We ran DFT-r2SCAN on monoclinic BaS₄O₁₃ [C2/c, No. 15] and found that its valence-band separation E_v1 − E_v2 is 0.00 eV.
We ran DFT-r2SCAN on y-Y₂Si₂O₇ and found that its valence-band separation E_v1 − E_v2 is 0.04 eV.